First-principles data

MoWS4, freestanding sheet, biaxial strain ε∥ = +1.5% by PBE -> calculated Eg 1.58 eV
Sr2HgB2O6 (No. 166), -3% equibiaxial strain in (0001) by r2SCAN -> calculated Eg 1.82 eV
rock-salt barium sulfide by GW (G0W0@PBE) -> calculated Eg 3.51 eV [expt.: band gap 3.8 eV (rock salt, indirect)]
HfTiS4 (P-3m1), +2% biaxial strain in the (0001) plane, other dimensions held by HSE06 -> calculated Eg 0.91 eV
15R-silicon carbide (No. 160) by SCAN -> calculated Eg 0.00 eV [expt.: band gap 3.02 eV (15R)]
ScBi2AlO6 (No. 44) by PBEsol -> calculated Eg 1.62 eV
orthorhombic zinc germanium nitride (No. 33), +2% equibiaxial strain in (001) by HSE06@PBE -> calculated Eg 2.78 eV [expt.: unstrained ZnGeN2 (Pna21): band gap 3.4 eV (direct)]
BiSb3Se3Te3 (No. 160), +1.6% strain applied along the [100] axis by B3LYP -> calculated Eg 0.90 eV
HgZnSe2 (No. 156), P3m1-type order, 25% pairs of dissimilar atoms by PBE -> calculated Eg 0.00 eV
HfSn2GeO8 (No. 47) by PBEsol -> calculated Eg 1.21 eV
CaMgCuO3 (No. 44) by rSCAN -> calculated Eg 0.00 eV
W2TaMoP4 (No. 187) by PW91 -> calculated Eg 0.00 eV
lithium scandium tetrafluoride (No. 166), at 3 GPa by PBE -> calculated Eg 5.92 eV
cubic barium titanate (No. 221), under a pressure of 4 GPa, starting symmetry I4/mcm by PBEsol+U -> calculated Eg 2.14 eV [expt.: BaTiO3 (Pm-3m) at ambient pressure: band gap 3.41 eV (thermal gap from high-temperature equilibrium conductivity (above 600 C), conductivity minimum vs PO2)]
α-beryllium sulfate by HSE06+D3(BJ) -> calculated Eg 9.04 eV
Hg4STe2Se (No. 25), lattice fixed to that of Cd4STe2Se by PBE+D3 -> calculated Eg 0.00 eV